Computed values

Crystal; Symmetry; System; Functional; Distance between the Zn-S neighbours that the load stretches most (at 12.5% tensile strain) [Å]; Distance between the Zn-S neighbours that the load stretches most (at 15% tensile strain) [Å]; Distance between the Zn-S neighbours that the load stretches most (at 17.5% tensile strain) [Å]; Distance between the Zn-S neighbours that the load stretches most (at 20% tensile strain) [Å]; Distance between the Zn-S neighbours that the load stretches most (at 22.5% tensile strain) [Å]; Distance between the Zn-S neighbours that the load stretches most (at 25% tensile strain) [Å]
ZnS; F-43m; in tension along [110], other stresses relaxed; r²SCAN; 2.434; 2.460; 2.487; 2.514; 2.541; 2.569